Relaxed structures from a DFT study of OH on Se's site in free-standing monolayer SnSe (puckered)

They can include metastable forms and reference structures, such as a clean host or a free molecule. Learned potentials proposed many of the starting structures, and made any amorphous part.

A slab (HOSe49Sn50, charge +2, net moment 1 μB), relaxed in r2SCAN+rVV10:
101
Lattice="20.8404 0 0 0 22.4615 0 0 0 19" pbc="T T F"
Sn 0.006 4.578 7.945
Sn 4.183 0.003 7.995
Sn 0.07 0.118 7.959
Sn 4.2 4.537 8.02
Sn 16.634 4.543 8.05
Sn 0.011 9.029 7.98
Sn 4.192 9.017 7.985
Sn 8.318 9.001 8.041
Sn 16.676 9.018 8.01
Sn 0.003 13.492 7.993
Sn 4.19 13.503 7.999
Sn 16.662 13.502 8.027
Sn 4.181 17.985 8.043
Sn 20.832 17.954 7.994
Sn 8.347 0.02 8.085
Sn 12.514 0.024 8.107
Sn 16.696 0.097 8.13
Sn 8.336 4.5 8.055
Sn 12.467 4.53 8.071
Sn 12.505 8.987 8.063
Sn 8.378 13.502 8.055
Sn 12.514 13.5 8.055
Sn 8.358 18.014 8.092
Sn 12.532 18.05 8.128
Sn 16.699 18.027 8.099
Se 2.078 2.671 8.168
Se 18.783 2.658 8.198
Se 18.748 7.148 8.24
Se 2.108 7.157 8.211
Se 2.097 11.622 8.221
Se 6.296 11.647 8.249
Se 18.75 11.624 8.233
Se 2.091 16.111 8.245
Se 2.064 20.613 8.223
Se 6.254 2.629 8.267
Se 10.418 2.626 8.335
Se 14.561 2.67 8.315
Se 6.249 7.112 8.294
Se 10.41 7.14 8.286
Se 14.624 7.078 8.282
Se 10.463 11.595 8.307
Se 14.57 11.62 8.283
Se 6.262 16.123 8.311
Se 18.739 16.092 8.268
Se 10.456 16.164 8.335
Se 14.639 16.181 8.347
Se 6.256 20.603 8.295
Se 10.431 20.601 8.337
Se 14.635 20.644 8.364
Se 18.849 20.764 8.427
O 0.34 0.7 10.041
Se 0.029 4.948 10.622
H 20.83 0.104 10.716
Se 4.111 0.411 10.656
Se 4.121 4.836 10.698
Se 8.308 4.872 10.731
Se 12.475 4.937 10.75
Se 0.01 9.371 10.665
Se 4.18 9.391 10.668
Se 8.331 9.375 10.725
Se 16.686 9.383 10.691
Se 0.011 13.847 10.683
Se 4.178 13.846 10.687
Se 16.678 13.84 10.718
Se 8.37 13.862 10.743
Se 12.524 13.885 10.74
Se 0.006 18.289 10.677
Se 4.123 18.397 10.733
Se 8.305 0.392 10.756
Se 12.489 0.39 10.778
Se 16.667 0.547 10.789
Sn 1.907 2.148 10.794
Se 16.781 4.797 10.759
Se 12.555 9.304 10.759
Se 8.316 18.382 10.769
Se 12.541 18.405 10.808
Se 16.749 18.426 10.796
Sn 18.576 2.579 10.872
Sn 2.105 6.8 10.89
Sn 14.501 6.82 10.945
Sn 18.816 6.813 10.915
Sn 2.098 11.261 10.892
Sn 6.248 11.27 10.92
Sn 18.769 11.26 10.904
Sn 2.088 15.721 10.921
Sn 18.774 15.717 10.938
Sn 2.079 20.194 10.892
Sn 6.197 2.28 10.952
Sn 10.379 2.254 11.017
Sn 14.513 2.32 11.008
Sn 6.206 6.715 10.969
Sn 10.355 6.781 10.965
Sn 10.424 11.21 10.971
Sn 14.617 11.252 10.95
Sn 6.274 15.711 10.975
Sn 14.604 15.724 11.008
Sn 10.444 15.763 10.999
Sn 6.252 20.274 10.981
Sn 10.415 20.253 11.025
Sn 14.595 20.301 11.04
Sn 18.816 20.174 11.055

A slab (HOSe49Sn50, charge +1), relaxed in r2SCAN+rVV10:
101
Lattice="20.8404 0 0 0 22.4615 0 0 0 19" pbc="T T F"
Sn 0.073 0.092 7.897
Sn 0.002 4.583 7.945
Sn 4.196 4.54 8.013
Sn 8.331 4.499 8.049
Sn 16.637 4.539 8.044
Sn 4.184 22.446 7.969
Sn 8.347 0.006 8.061
Sn 12.512 0.01 8.087
Sn 16.694 0.089 8.115
Sn 12.466 4.535 8.072
Sn 0.009 9.042 8.052
Sn 4.19 9.032 8.056
Sn 8.315 9.012 8.109
Sn 12.503 8.991 8.135
Sn 16.673 9.032 8.084
Sn 0 13.49 8.093
Sn 4.188 13.502 8.1
Sn 16.659 13.501 8.129
Sn 20.827 17.936 8.057
Sn 4.178 17.967 8.091
Sn 8.356 17.999 8.129
Se 2.072 2.689 8.168
Se 18.792 2.665 8.215
Sn 8.377 13.505 8.158
Sn 12.515 13.505 8.156
Sn 12.531 18.038 8.165
Sn 16.702 18.016 8.152
Se 2.063 20.6 8.238
Se 6.246 2.637 8.274
Se 10.417 2.642 8.346
Se 14.559 2.684 8.334
Se 14.627 7.092 8.347
Se 2.107 7.179 8.285
Se 18.744 7.17 8.309
Se 6.253 20.606 8.327
Se 6.246 7.134 8.357
Se 10.404 7.155 8.358
Se 2.094 11.631 8.352
Se 10.467 11.606 8.417
Se 14.564 11.629 8.411
Se 18.747 11.632 8.365
Se 6.295 11.659 8.379
Se 2.088 16.109 8.354
Se 6.261 16.117 8.408
Se 18.734 16.087 8.383
Se 10.453 16.165 8.433
Se 14.641 16.184 8.445
Se 10.429 20.6 8.373
Se 14.635 20.648 8.397
Se 18.852 20.77 8.45
O 0.336 0.694 9.972
H 20.797 0.101 10.634
Se 4.102 0.419 10.624
Se 0.03 4.947 10.62
Se 8.301 0.403 10.726
Se 4.119 4.831 10.691
Se 8.3 4.861 10.724
Se 0.007 9.369 10.729
Se 4.183 9.39 10.731
Se 0.002 18.311 10.724
Se 12.486 0.402 10.753
Se 16.664 0.553 10.771
Sn 1.881 2.127 10.771
Se 16.784 4.787 10.753
Se 12.471 4.931 10.751
Se 12.551 9.29 10.822
Se 8.332 9.377 10.786
Se 16.681 9.382 10.76
Se 16.67 13.848 10.804
Se 0.01 13.859 10.766
Se 4.178 13.861 10.772
Se 8.376 13.875 10.833
Se 12.522 13.908 10.827
Se 4.118 18.424 10.766
Se 8.31 18.407 10.794
Se 12.54 18.429 10.834
Se 16.752 18.458 10.835
Sn 6.188 2.278 10.945
Sn 18.578 2.577 10.876
Sn 2.071 20.218 10.904
Sn 10.374 2.257 11.014
Sn 14.512 2.32 11.012
Sn 6.199 6.696 11.019
Sn 2.104 6.783 10.952
Sn 10.345 6.759 11.025
Sn 14.493 6.807 10.998
Sn 18.816 6.796 10.971
Sn 2.096 11.242 11.019
Sn 18.767 11.245 11.032
Sn 6.245 11.256 11.046
Sn 2.087 15.723 11.03
Sn 6.247 20.292 11.007
Sn 10.424 11.193 11.074
Sn 14.613 11.232 11.073
Sn 6.275 15.713 11.069
Sn 14.606 15.732 11.103
Sn 18.77 15.712 11.052
Sn 10.444 15.775 11.096
Sn 18.82 20.199 11.077
Sn 10.411 20.267 11.052
Sn 14.593 20.321 11.066

A slab (HOSe49Sn50, charge +1), relaxed in r2SCAN+rVV10:
101
Lattice="20.8404 0 0 0 22.4615 0 0 0 19" pbc="T T F"
Sn 4.211 4.537 7.549
Sn 16.627 4.538 7.544
Sn -0.001 4.609 7.456
Sn 8.353 4.486 7.603
Sn 12.485 4.485 7.6
Sn 8.338 9.019 7.624
Sn 12.499 9.02 7.623
Sn -0.001 9.068 7.563
Sn 4.182 9.059 7.569
Sn 16.657 9.058 7.564
Se 2.087 2.717 7.663
Se 18.752 2.717 7.652
Sn 0 13.54 7.679
Sn 4.173 13.533 7.675
Sn 8.352 13.509 7.684
Sn 12.486 13.508 7.681
Sn 16.666 13.532 7.674
Sn 8.334 18.033 7.742
Sn 12.506 18.033 7.742
Sn 8.31 22.452 7.716
Sn 12.529 22.453 7.715
Sn 4.109 0.037 7.775
Sn 16.733 0.035 7.771
Se 6.228 7.124 7.831
Se 14.611 7.126 7.825
Se 2.11 7.195 7.791
Se 18.73 7.194 7.789
Sn 4.167 17.973 7.779
Sn 16.673 17.974 7.779
Se 6.265 2.637 7.898
Se 10.42 2.622 7.937
Se 14.574 2.636 7.893
Se 10.419 7.163 7.855
Se 10.42 11.556 7.894
Se 2.085 11.652 7.893
Se 6.275 11.668 7.905
Se 14.564 11.668 7.903
Se 18.755 11.653 7.892
Sn 0 18.018 7.868
Se 2.071 16.121 8.043
Se 6.26 16.108 7.954
Se 14.581 16.11 7.956
Se 18.769 16.12 8.041
Se 10.421 16.192 7.997
Se 6.187 20.635 8.044
Se 10.42 20.59 7.994
Se 14.654 20.635 8.04
Se 1.976 20.706 8.287
Se 18.865 20.704 8.285
Sn -0.001 0.043 8.879
Se -0.001 5.025 10.138
Se -0.001 9.371 10.246
Se 4.174 9.407 10.246
Se 16.664 9.407 10.242
Sn 2.217 2.618 10.331
Sn 18.628 2.615 10.319
Se 4.043 4.801 10.264
Se 16.798 4.797 10.26
Se 8.336 4.95 10.268
Se 12.505 4.951 10.265
Se 8.29 9.319 10.318
Se 12.551 9.318 10.317
Se 8.339 0.406 10.378
Se 12.502 0.405 10.376
Se 4.131 0.6 10.407
Se 16.71 0.6 10.403
Se -0.001 13.833 10.365
Se 4.189 13.83 10.357
Se 8.37 13.843 10.356
Se 12.471 13.843 10.353
Se 16.65 13.829 10.356
Se 4.193 18.278 10.436
Se 16.648 18.281 10.436
Se 8.313 18.386 10.421
Se 12.53 18.389 10.421
Sn 6.322 6.836 10.479
Sn 10.421 6.809 10.53
Sn 14.522 6.834 10.473
Sn 2.061 6.863 10.461
Sn 18.777 6.863 10.459
Sn 6.303 2.339 10.587
Sn 10.42 2.254 10.614
Sn 14.536 2.341 10.583
Sn 10.42 11.208 10.55
Sn 2.084 11.26 10.554
Sn 6.231 11.267 10.573
Sn 14.609 11.266 10.571
Sn 18.753 11.259 10.553
Sn 6.258 15.728 10.627
Sn 14.579 15.725 10.628
Se -0.002 18.275 10.578
Sn 2.098 15.679 10.7
Sn 10.42 15.724 10.656
Sn 18.741 15.678 10.698
Sn 6.22 20.203 10.702
Sn 14.619 20.208 10.699
Sn 10.42 20.251 10.666
O 0.011 21.655 10.849
Sn 2.054 20.139 10.956
Sn 18.779 20.134 10.952
H 0.007 22.324 11.544

A slab (HOSe49Sn50, net moment 1 μB), relaxed in r2SCAN+rVV10:
101
Lattice="20.8404 0 0 0 22.4615 0 0 0 19" pbc="T T F"
Sn 20.712 0.04 7.849
Sn 16.622 22.457 7.891
Sn 12.476 0.043 8.011
Sn 0.067 4.502 8.037
Sn 12.503 4.525 8.032
Sn 16.674 4.552 8.015
Sn 0.018 9.007 8.048
Sn 16.693 8.996 8.04
Sn 0.006 13.495 8.031
Sn 16.664 13.487 8.019
Sn 0.014 17.964 7.98
Sn 12.485 17.994 8.025
Sn 16.662 17.976 7.97
Sn 8.313 0.041 8.064
Sn 4.132 0.097 8.088
Sn 4.142 4.492 8.11
Sn 8.327 4.531 8.071
Sn 4.185 9.016 8.064
Sn 8.345 9.008 8.066
Sn 12.507 9.001 8.068
Sn 4.181 13.503 8.06
Sn 8.338 13.515 8.074
Sn 12.504 13.513 8.055
Sn 4.144 18.042 8.088
Sn 8.318 18.034 8.069
Se 18.714 20.565 8.084
Se 14.597 2.66 8.233
Se 18.776 2.685 8.155
Se 14.559 20.617 8.225
Se 10.417 2.661 8.303
Se 6.256 7.14 8.319
Se 10.427 7.129 8.321
Se 14.599 7.136 8.312
Se 18.777 7.133 8.299
Se 2.105 7.161 8.332
Se 2.095 11.641 8.308
Se 6.268 11.639 8.332
Se 10.411 11.649 8.323
Se 14.575 11.635 8.298
Se 18.757 11.635 8.289
Se 2.107 16.115 8.292
Se 10.392 16.149 8.312
Se 14.57 16.122 8.285
Se 18.76 16.126 8.251
Se 6.209 16.188 8.335
Se 10.403 20.632 8.297
Se 6.217 20.653 8.342
Se 6.248 2.658 8.353
Se 1.99 20.755 8.35
Se 2.068 2.587 8.481
O 20.278 0.338 9.953
H 0.268 0.462 10.462
Se 16.71 0.383 10.554
Se 16.707 18.422 10.63
Se 20.834 18.365 10.635
Se 8.349 0.412 10.73
Se 12.529 0.414 10.674
Sn 18.976 2.008 10.737
Se 16.719 4.839 10.69
Se 0.013 4.895 10.698
Se 8.346 4.9 10.736
Se 12.534 4.873 10.705
Se 0 9.398 10.711
Se 4.176 9.402 10.731
Se 8.347 9.379 10.734
Se 12.51 9.387 10.73
Se 16.675 9.392 10.702
Se 4.169 13.888 10.726
Se 8.322 13.922 10.739
Se 12.5 13.903 10.721
Se 16.67 13.891 10.681
Se 20.832 13.892 10.694
Se 8.328 18.402 10.734
Se 12.517 18.396 10.686
Se 4.208 0.404 10.77
Se 4.16 4.891 10.768
Se 4.09 18.46 10.763
Sn 18.77 20.286 10.774
Sn 14.641 2.277 10.892
Sn 18.751 15.761 10.925
Sn 14.601 20.268 10.899
Sn 6.267 2.279 11.022
Sn 10.445 2.277 10.967
Sn 10.443 6.748 10.986
Sn 14.64 6.715 10.973
Sn 18.781 6.734 10.966
Sn 2.078 6.763 10.997
Sn 6.249 6.766 10.987
Sn 10.426 11.245 10.986
Sn 2.086 11.26 10.975
Sn 6.262 11.252 10.996
Sn 14.597 11.254 10.965
Sn 18.756 11.259 10.958
Sn 2.073 15.752 10.959
Sn 6.238 15.765 10.994
Sn 10.417 15.778 10.978
Sn 14.586 15.753 10.95
Sn 2.02 20.279 10.988
Sn 6.248 20.286 11.005
Sn 10.429 20.259 10.965
Sn 2.15 2.227 11.151

A slab (HOSe49Sn50, net moment 1 μB), relaxed in r2SCAN+rVV10:
101
Lattice="20.8404 0 0 0 22.4615 0 0 0 19" pbc="T T F"
Sn 16.607 4.588 7.712
Sn 20.823 4.591 7.663
Se 18.696 2.768 7.791
Sn 4.187 4.532 7.79
Sn 8.353 4.519 7.823
Sn 12.502 4.489 7.786
Sn 4.166 9.051 7.82
Sn 12.484 9.06 7.821
Sn 16.635 9.053 7.773
Sn 20.829 9.064 7.783
Sn 12.516 0.02 7.878
Se 2.063 2.684 7.945
Sn 8.337 9.019 7.851
Sn 0.002 13.543 7.876
Sn 4.172 13.549 7.887
Sn 8.318 13.536 7.887
Sn 12.469 13.493 7.88
Sn 16.666 13.532 7.864
Sn 8.335 17.998 7.925
Sn 12.501 18.013 7.918
Sn 16.668 17.979 7.94
Sn 4.124 22.439 7.93
Sn 8.319 22.458 7.897
Sn 16.7 22.456 7.851
Se 14.584 2.636 8.037
Se 2.091 7.187 8.023
Se 18.736 7.194 7.987
Sn 0.012 18.025 7.981
Sn 4.161 18.017 7.967
Se 10.417 2.636 8.106
Se 6.264 2.669 8.092
Se 6.214 7.114 8.056
Se 10.411 7.168 8.067
Se 14.563 7.188 8.053
Se 10.384 11.588 8.099
Se 2.088 11.664 8.101
Se 6.249 11.667 8.122
Se 14.571 11.661 8.092
Se 18.755 11.661 8.088
Se 6.282 16.101 8.141
Se 14.574 16.108 8.146
Se 2.075 16.135 8.196
Se 18.758 16.127 8.183
Se 10.432 16.155 8.179
Se 6.227 20.61 8.214
Se 10.423 20.61 8.156
Se 14.613 20.623 8.158
Se 2.097 20.58 8.334
Se 18.795 20.624 8.283
Sn 20.778 0.057 8.665
Se 20.793 4.958 10.343
Sn 18.955 2.212 10.392
Se 12.524 4.909 10.445
Se 16.697 4.877 10.392
Se 16.665 9.396 10.446
Se 12.537 0.429 10.534
Se 16.748 0.512 10.481
Se 4.05 4.818 10.5
Se 8.355 4.949 10.49
Se 8.275 9.327 10.534
Se 4.157 9.401 10.489
Se 12.496 9.391 10.495
Se 20.835 9.387 10.459
Se 16.655 13.85 10.539
Se 8.357 13.853 10.548
Se 8.354 0.419 10.551
Se 4.143 0.558 10.565
Sn 2.247 2.598 10.602
Se 12.481 13.829 10.551
Se 4.171 13.872 10.561
Se 20.833 13.861 10.551
Se 4.249 18.226 10.624
Se 16.651 18.321 10.601
Se 8.354 18.377 10.599
Se 12.53 18.405 10.585
Sn 14.648 2.334 10.718
Sn 2.006 6.812 10.68
Sn 6.332 6.832 10.703
Sn 10.477 6.792 10.732
Sn 14.625 6.752 10.709
Sn 18.715 6.802 10.652
Sn 18.745 11.255 10.747
Se 20.827 18.31 10.67
O 0.208 21.7 10.679
Sn 6.309 2.318 10.766
Sn 10.456 2.273 10.778
Sn 10.401 11.247 10.761
Sn 2.071 11.266 10.759
Sn 6.227 11.267 10.782
Sn 14.583 11.253 10.757
Sn 10.402 15.703 10.837
Sn 14.575 15.714 10.809
Sn 18.744 15.715 10.842
Sn 6.22 15.796 10.816
Sn 14.612 20.247 10.824
Sn 10.434 20.266 10.825
Sn 2.09 15.731 10.855
Sn 6.23 20.163 10.872
Sn 18.762 20.177 10.949
Sn 2.001 20.254 11.004
H 0.111 22.401 11.337

A slab (HOSe49Sn50, net moment 1 μB), relaxed in r2SCAN+rVV10:
101
Lattice="20.8404 0 0 0 22.4615 0 0 0 19" pbc="T T F"
Sn 0.021 4.592 7.663
Sn 4.236 4.587 7.713
Se 2.146 2.768 7.793
Sn 8.34 4.488 7.789
Sn 12.489 4.518 7.824
Sn 16.657 4.529 7.791
Sn 16.677 9.049 7.819
Sn 0.014 9.062 7.783
Sn 4.208 9.052 7.773
Sn 8.359 9.057 7.82
Sn 8.327 0.019 7.879
Sn 12.523 -0.002 7.898
Se 18.78 2.684 7.942
Sn 12.506 9.013 7.851
Sn 0 13.541 7.875
Sn 4.177 13.529 7.861
Sn 8.376 13.49 7.878
Sn 12.525 13.533 7.884
Sn 16.67 13.544 7.884
Sn 4.175 17.977 7.936
Sn 8.342 18.012 7.915
Sn 12.508 17.996 7.921
Sn 16.719 22.44 7.93
Sn 4.142 22.456 7.853
Se 6.258 2.634 8.041
Se 2.107 7.193 7.988
Se 18.751 7.186 8.024
Sn 16.683 18.018 7.964
Sn 20.832 18.022 7.977
Se 10.425 2.636 8.108
Se 14.578 2.668 8.094
Se 14.63 7.112 8.057
Se 6.279 7.187 8.053
Se 10.431 7.164 8.069
Se 10.46 11.586 8.1
Se 2.088 11.659 8.085
Se 6.273 11.659 8.09
Se 14.592 11.664 8.121
Se 18.755 11.662 8.099
Se 6.269 16.107 8.143
Se 14.563 16.102 8.138
Se 2.085 16.126 8.179
Se 18.767 16.133 8.192
Se 10.412 16.154 8.177
Se 6.229 20.624 8.159
Se 10.42 20.61 8.157
Se 14.616 20.612 8.212
Se 2.047 20.622 8.283
Se 18.746 20.581 8.333
Sn 0.066 0.054 8.666
Se 0.05 4.958 10.343
Sn 1.885 2.213 10.395
Se 4.146 4.877 10.393
Se 8.317 4.908 10.448
Se 4.178 9.397 10.446
Se 8.305 0.427 10.535
Se 4.092 0.508 10.484
Se 16.796 4.814 10.501
Se 12.488 4.948 10.491
Se 12.569 9.323 10.534
Se 0.008 9.387 10.458
Se 8.347 9.39 10.494
Se 16.687 9.4 10.489
Se 4.188 13.848 10.536
Se 8.363 13.829 10.549
Se 0.01 13.861 10.549
Se 12.487 13.854 10.546
Se 12.488 0.418 10.552
Se 16.7 0.557 10.566
Sn 18.6 2.592 10.599
Se 16.671 13.87 10.557
Se 16.598 18.229 10.621
Se 4.194 18.317 10.598
Se 8.314 18.402 10.583
Se 12.491 18.375 10.596
Sn 6.192 2.33 10.721
Sn 2.127 6.801 10.653
Sn 6.217 6.753 10.71
Sn 10.363 6.791 10.734
Sn 14.509 6.83 10.704
Sn 18.836 6.811 10.681
Sn 2.098 11.256 10.744
Se 0.016 18.305 10.667
O 20.644 21.694 10.68
Sn 10.386 2.272 10.78
Sn 14.532 2.317 10.768
Sn 10.443 11.244 10.762
Sn 6.26 11.254 10.756
Sn 14.616 11.266 10.782
Sn 18.771 11.266 10.758
Sn 2.099 15.714 10.839
Sn 6.269 15.712 10.806
Sn 10.441 15.703 10.836
Sn 14.622 15.794 10.813
Sn 6.232 20.243 10.824
Sn 10.409 20.263 10.825
Sn 18.752 15.73 10.852
Sn 2.081 20.173 10.949
Sn 14.613 20.162 10.87
Sn 18.844 20.248 11.003
H 20.732 22.397 11.337

A slab (HOSe49Sn50, net moment 1 μB), relaxed in r2SCAN+rVV10:
101
Lattice="20.8404 0 0 0 22.4615 0 0 0 19" pbc="T T F"
Sn 0.001 4.599 7.813
Sn 4.198 9.05 7.923
Sn 0.001 9.069 7.915
Sn 16.645 9.051 7.924
Sn 8.345 13.528 7.93
Sn 12.499 13.528 7.931
Sn 0.002 0.224 8.049
Se 2.104 2.729 8.046
Se 18.737 2.73 8.042
Sn 8.334 4.493 8.013
Sn 12.511 4.493 8.014
Sn 4.21 4.562 7.969
Sn 16.632 4.564 7.968
Sn 8.357 9.025 7.953
Sn 12.486 9.026 7.954
Sn 4.182 13.546 7.95
Sn 16.662 13.546 7.952
Sn 0.001 13.561 7.976
Sn 8.34 18.044 8.021
Sn 12.504 18.043 8.021
Sn 8.305 0.038 8.088
Sn 12.54 0.039 8.089
Se 2.097 7.19 8.114
Se 18.745 7.19 8.116
Se 10.422 11.609 8.101
Se 2.093 11.665 8.148
Se 6.256 11.655 8.133
Se 14.588 11.655 8.137
Se 18.751 11.665 8.149
Se 6.267 16.139 8.147
Se 14.576 16.139 8.149
Sn 0.002 18.04 8.094
Sn 4.166 18.028 8.066
Sn 16.678 18.03 8.069
Sn 16.74 22.449 8.084
Sn 4.105 22.451 8.081
Se 6.234 2.628 8.234
Se 14.61 2.628 8.234
Se 6.256 7.148 8.18
Se 10.422 7.13 8.179
Se 14.586 7.15 8.181
Se 2.073 16.134 8.244
Se 18.771 16.136 8.244
Se 10.422 16.17 8.187
Se 10.422 2.622 8.256
Se 6.219 20.613 8.288
Se 10.422 20.639 8.259
Se 14.624 20.612 8.289
Se 1.949 20.711 8.507
Se 18.896 20.71 8.51
O 0.001 1.068 9.983
Se 0.001 4.956 10.493
Se 4.137 4.899 10.635
Se 16.705 4.899 10.635
Se 0.002 9.417 10.59
Se 4.174 9.407 10.596
Se 8.344 9.406 10.616
Se 12.498 9.406 10.617
Se 16.669 9.407 10.598
Se 4.201 13.877 10.626
Se 8.35 13.86 10.593
Se 12.493 13.86 10.593
Se 16.644 13.878 10.629
Se 8.311 0.419 10.741
Se 12.533 0.419 10.742
Se 4.064 0.456 10.701
Se 16.78 0.455 10.703
Sn 1.735 2.178 10.673
Sn 19.11 2.18 10.67
Se 8.329 4.91 10.667
Se 12.514 4.91 10.668
Se 0.002 13.864 10.657
Se 4.229 18.241 10.718
Se 16.613 18.239 10.721
Se 8.338 18.381 10.699
Se 12.504 18.381 10.699
Sn 2.091 6.809 10.779
Sn 18.752 6.808 10.782
Sn 2.09 11.292 10.808
Sn 6.269 11.291 10.801
Sn 10.421 11.331 10.777
Sn 14.574 11.29 10.805
Sn 18.753 11.292 10.81
Sn 10.422 15.714 10.847
Sn 6.215 15.852 10.829
Sn 14.629 15.853 10.831
Se 0.003 18.217 10.801
Sn 6.161 2.288 10.917
Sn 10.423 2.266 10.94
Sn 14.685 2.286 10.917
Sn 6.232 6.776 10.851
Sn 10.422 6.784 10.852
Sn 14.611 6.776 10.852
Sn 2.115 15.735 10.903
Sn 18.729 15.737 10.903
Sn 10.422 20.268 10.927
Sn 6.188 20.184 10.957
Sn 14.656 20.184 10.959
Sn 1.788 20.31 11.165
Sn 19.066 20.314 11.168
H 0.007 21.199 11.187

A slab (HOSe49Sn50, net moment 1 μB), relaxed in r2SCAN+rVV10:
101
Lattice="20.8404 0 0 0 22.4615 0 0 0 19" pbc="T T F"
Sn 0.089 0.096 7.908
Sn 20.833 4.566 7.995
Sn 4.182 22.452 8.009
Sn 8.343 0.028 8.107
Sn 12.505 0.026 8.128
Sn 16.688 0.075 8.118
Sn 8.323 4.515 8.109
Sn 12.487 4.532 8.133
Sn 16.635 4.546 8.115
Sn 4.207 4.561 8.067
Sn 0 9.037 8.089
Sn 4.19 9.032 8.106
Sn 16.65 9.029 8.124
Sn 4.206 13.494 8.12
Sn 16.637 13.499 8.14
Sn 20.835 13.494 8.117
Sn 20.832 17.936 8.067
Sn 4.174 17.985 8.113
Sn 8.351 18.006 8.148
Se 2.084 2.708 8.204
Sn 8.363 9.02 8.156
Sn 12.464 9.015 8.168
Sn 8.355 13.527 8.178
Sn 12.509 13.531 8.185
Sn 12.515 18.035 8.172
Sn 16.698 18.032 8.177
Se 2.064 20.59 8.233
Se 6.239 2.631 8.316
Se 18.774 2.655 8.255
Se 2.095 7.169 8.317
Se 18.739 7.169 8.337
Se 2.092 16.105 8.347
Se 6.255 20.607 8.339
Se 10.414 2.646 8.373
Se 14.579 2.656 8.367
Se 6.262 7.149 8.386
Se 10.412 7.105 8.395
Se 14.598 7.114 8.377
Se 2.095 11.634 8.36
Se 6.293 11.632 8.391
Se 10.455 11.626 8.429
Se 14.557 11.623 8.413
Se 18.739 11.637 8.369
Se 6.261 16.115 8.4
Se 18.73 16.092 8.37
Se 10.443 16.153 8.428
Se 14.632 16.18 8.425
Se 10.423 20.608 8.387
Se 14.62 20.641 8.398
Se 18.86 20.757 8.384
O 0.356 0.676 9.984
H 20.819 0.076 10.65
Se 4.089 0.389 10.663
Se 4.12 4.844 10.741
Se 0.011 4.918 10.668
Se 20.834 18.309 10.729
Se 8.298 0.406 10.77
Se 12.492 0.403 10.791
Se 16.686 0.468 10.784
Sn 1.866 2.128 10.806
Se 16.787 4.776 10.813
Se 8.299 4.859 10.781
Se 12.502 4.895 10.807
Se 12.532 9.315 10.846
Se 0 9.378 10.76
Se 4.172 9.39 10.775
Se 8.35 9.379 10.826
Se 16.677 9.385 10.794
Se 0.003 13.871 10.782
Se 4.175 13.86 10.787
Se 8.351 13.896 10.845
Se 12.536 13.931 10.849
Se 16.666 13.856 10.81
Se 4.1 18.423 10.779
Se 8.309 18.404 10.81
Se 12.532 18.414 10.839
Se 16.778 18.472 10.846
Sn 18.64 2.464 10.913
Sn 2.02 20.254 10.903
Sn 6.166 2.263 10.979
Sn 10.383 2.262 11.035
Sn 14.562 2.286 11.037
Sn 6.202 6.713 11.042
Sn 2.079 6.774 10.979
Sn 14.571 6.76 11.025
Sn 18.8 6.789 10.998
Sn 2.084 11.26 11.025
Sn 18.76 11.262 11.034
Sn 2.087 15.74 11.02
Sn 18.756 15.744 11.039
Sn 6.222 20.281 11.014
Sn 18.874 20.297 11.023
Sn 10.382 6.734 11.06
Sn 10.442 11.213 11.087
Sn 14.601 11.242 11.075
Sn 6.252 11.251 11.057
Sn 6.247 15.743 11.063
Sn 10.437 15.776 11.092
Sn 14.633 15.776 11.088
Sn 10.413 20.261 11.06
Sn 14.613 20.299 11.065

A slab (HOSe49Sn50, charge +1), relaxed in HSE06:
101
Lattice="20.9809 0 0 0 22.5508 0 0 0 19" pbc="T T F"
Sn 0.081 0.082 7.94
Sn 8.38 4.524 8.045
Sn 4.22 4.567 8.011
Sn 16.739 4.572 8.047
Sn 20.974 4.609 7.966
Sn 0.004 9.085 8.044
Sn 4.21 9.073 8.043
Sn 4.209 22.544 7.987
Sn 8.4 0.02 8.065
Sn 12.596 0.024 8.094
Sn 16.809 0.11 8.142
Se 2.087 2.714 8.129
Sn 12.543 4.564 8.068
Sn 12.572 9.043 8.107
Sn 8.365 9.06 8.084
Sn 16.781 9.075 8.071
Sn 4.208 13.567 8.082
Sn 8.423 13.569 8.129
Sn 12.596 13.565 8.128
Sn 16.771 13.565 8.112
Sn 20.976 13.553 8.078
Sn 4.206 18.042 8.078
Sn 20.966 18.026 8.068
Sn 8.413 18.08 8.116
Sn 16.808 18.094 8.147
Se 6.284 2.653 8.217
Se 18.896 2.698 8.188
Se 2.114 7.212 8.216
Se 18.867 7.204 8.241
Sn 12.614 18.123 8.154
Se 2.086 20.675 8.211
Se 10.482 2.658 8.284
Se 14.65 2.705 8.28
Se 14.708 7.139 8.267
Se 6.286 7.172 8.28
Se 10.466 7.195 8.273
Se 2.102 11.686 8.272
Se 6.329 11.716 8.288
Se 10.531 11.661 8.326
Se 14.662 11.684 8.321
Se 18.87 11.688 8.284
Se 2.096 16.186 8.284
Se 6.308 16.182 8.326
Se 10.524 16.24 8.349
Se 18.859 16.165 8.316
Se 6.294 20.696 8.266
Se 10.497 20.694 8.306
Se 14.735 20.744 8.344
Se 14.733 16.253 8.369
Se 18.971 20.858 8.441
O 0.387 0.686 10.005
Se 4.136 0.426 10.643
Se 0.023 4.983 10.639
H 20.969 0.141 10.691
Se 8.356 0.412 10.732
Sn 1.93 2.167 10.737
Se 4.151 4.873 10.687
Se 8.351 4.895 10.717
Se 12.539 4.977 10.743
Se 0.002 9.416 10.72
Se 4.206 9.439 10.716
Se 16.787 9.435 10.743
Se 0.003 18.382 10.74
Se 12.564 0.411 10.76
Se 16.758 0.581 10.796
Se 16.879 4.832 10.755
Se 12.628 9.343 10.795
Se 8.382 9.432 10.759
Se 0.006 13.921 10.752
Se 4.204 13.921 10.755
Se 8.431 13.932 10.804
Se 16.777 13.909 10.787
Se 12.6 13.965 10.798
Se 4.163 18.476 10.756
Se 8.37 18.48 10.781
Se 12.619 18.507 10.823
Se 16.849 18.518 10.832
Sn 6.234 2.3 10.888
Sn 18.653 2.636 10.852
Sn 6.242 6.746 10.942
Sn 2.115 6.83 10.883
Sn 10.404 6.81 10.943
Sn 18.937 6.843 10.905
Sn 14.551 6.88 10.92
Sn 2.106 11.299 10.939
Sn 2.113 20.272 10.875
Sn 6.298 20.368 10.942
Sn 10.439 2.277 10.95
Sn 14.596 2.348 10.959
Sn 6.281 11.318 10.956
Sn 10.478 11.26 10.983
Sn 14.707 11.294 10.984
Sn 18.888 11.303 10.951
Sn 2.097 15.789 10.958
Sn 6.316 15.779 10.987
Sn 10.511 15.841 11.01
Sn 14.696 15.798 11.027
Sn 18.891 15.78 10.982
Sn 10.48 20.354 10.983
Sn 14.68 20.404 11.008
Sn 18.927 20.252 11.06
